Calculated properties

Crystal  Space group  System  Method  Remark  Result
B₃Pd₇  #186  neutral interstitial B, 40-atom simulation cell  DFT-PBEsol  -  DOS near E_F (about ±0.4 eV) 0.338 states/eV per atom
La5YIn6  C2/m  neutral In vacancy (next to 6 In, 7 La and 1 Y), 24-atom cell  r2SCAN+SOC  -  DOS near E_F (about ±0.4 eV) 0.724 states/eV per atom
As₃Bi₄  #166  Sb dopant on a Bi site (3-fold site), 1 out of 16  DFT (LDA)  doubtful: it relaxed to a cell whose proportions differ from the given one's by over 8%  DOS near E_F (about ±0.4 eV) 0.498 states/eV per atom
Ag4TeS5  I4/m  -  DFT-PBEsol  -  DOS near E_F (about ±0.4 eV) 0.450 states/eV per atom
PdHgRh2O6  Cmmm  F substituting for O (2-fold site), 1 in 18  r2SCAN+D3(BJ)  -  DOS near E_F (about ±0.4 eV) 0.578 states/eV per atom
LaHg2Tl  Fm-3m  -  DFT-PBEsol  -  DOS near E_F (about ±0.4 eV) 0.431 states/eV per atom
Nb7Fe6  R-3m  -  DFT-r2SCAN  -  DOS near E_F (about ±0.4 eV) 0.900 states/eV per atom; spin polarization near the Fermi level 3.76 %; largest single-site spin moment (m_max) 2.485 μ_B
B₂Co₈NiSi₄  #121  neutral Co-on-B antisite, 30-atom simulation cell  MS0  -  DOS near E_F (about ±0.4 eV) 0.327 states/eV per atom; spin polarization near the Fermi level 14.40 %; M_tot per cell 16.16 μ_B; largest single-site spin moment (m_max) 1.698 μ_B
Pt3Ni4Ge4  P3m1  neutral Pt vacancy (14-fold site), 33-atom cell  DFT-PBEsol  -  DOS near E_F (about ±0.4 eV) 0.510 states/eV per atom
Sr2HfIrO6  C2/m  -  DFT-r2SCAN  -  DOS near E_F (about ±0.4 eV) 0.332 states/eV per atom; spin polarization near the Fermi level -60.89 %; largest single-site spin moment (m_max) 0.520 μ_B
ordered Hf₀.₅Ti₀.₅Se₁.₅Te₀.₅  #11  neutral Te-on-Hf antisite, 24-atom simulation cell  DFT-r2SCAN  -  DOS near E_F (about ±0.4 eV) 0.313 states/eV per atom
Cu2AgSn3Sb3  R3  -  DFT-r2SCAN  -  DOS near E_F (about ±0.4 eV) 0.416 states/eV per atom
AlCoRuTa  #216  Si dopant on an Al site, 1 out of 8  DFT-HSE06  -  DOS near E_F (about ±0.4 eV) 0.257 states/eV per atom; spin polarization near the Fermi level 99.30 %; M_tot per cell 9 μ_B; largest single-site spin moment (m_max) 1.565 μ_B
F₆MgNaRb₂  #225  Sc dopant on a Mg site, 1 out of 4  v2-sregTM  -  DOS near E_F (about ±0.4 eV) 1.265 states/eV per atom
Be₃Cr₄Ru₈Sn  #221  -  DFT-r2SCAN  -  DOS near E_F (about ±0.4 eV) 0.710 states/eV per atom; spin polarization near the Fermi level 45.66 %; shear modulus (VRH average) 105.4 GPa; Young's modulus (Voigt–Reuss–Hill average) 275.4 GPa; maximum phonon frequency at Γ (simulation cell) 394.6 cm⁻¹; largest single-site spin moment (m_max) 1.735 μ_B
O₆PbReSrZn  #82  -  MS-PBEl  -  DOS near E_F (about ±0.4 eV) 0.354 states/eV per atom; spin polarization near the Fermi level 70.49 %; largest single-site spin moment (m_max) 0.790 μ_B